{"compound": "Cs₂SnF₆(112̄0) surface", "space_group": "P3̄m1", "system": "6.3-Å-thick slab", "method": "PBEsol", "EA [eV]": 2.20}
{"compound": "cubic BaCl₂(111) surface", "system": "8.5-Å-thick slab", "method": "PBE", "EA [eV]": 1.76}
{"compound": "Cd2SeTe", "space_group": "P3m1", "system": "(11-20) surface, 4.4 Å film", "method": "PBEsol", "EA [eV]": 3.52}
{"compound": "In4AlPAs4", "space_group": "R3m", "system": "(11-20) surface, 4.3 Å film", "method": "r2SCAN", "EA [eV]": 3.53}